BaMgAl (I4/mmm), -1% uniaxial deformation along [110] by HSE06 → lowest optical phonon at the zone centre (negative if imaginary) 69.20 cm⁻¹
CuGa3P2Se2 (P-4m2) by PET-OMAD-S (machine-learned potential) → lowest optical phonon at the zone centre (negative if imaginary) 62.54 cm⁻¹, mean lattice thermal conductivity at 300 K 10.96 W/(m K), lattice thermal conductivity across the c axis at 300 K 12.61 W/(m K), lattice thermal conductivity along the c axis at 300 K 7.650 W/(m K), mean lattice thermal conductivity at 300 K with a single isotope of each element 11.21 W/(m K)